When tetragonal LiIn₂Ga₂As₃Se₂ [I4̄m2] is calculated with r²SCAN+rVV10, the bulk modulus is 52 GPa.

We ran r2SCAN on triclinic Li₁₂Al₁₃O₂₆ [P1] and found that its bulk modulus is 149 GPa.

We ran r2SCAN on triclinic Cs₂TaF₇ [P1] and found that its bulk modulus is 13 GPa.

When tetragonal ZrPt₂Sn₃ [P4̄m2] is calculated with r²SCAN+rVV10, the bulk modulus is 128 GPa.

We ran r2SCAN on kesterite-type Ag₂ZnGeS₄ and found that its bulk modulus is 65 GPa.

We ran r2SCAN on YCuSn [P63mc] and found that its bulk modulus is 84 GPa.

We ran PBEsol on ScMgHfNb2Al5 [R-3m] and found that its bulk modulus is 114 GPa.

When Pa3Si [I4/mmm] is calculated with r2SCAN, the bulk modulus is 114 GPa.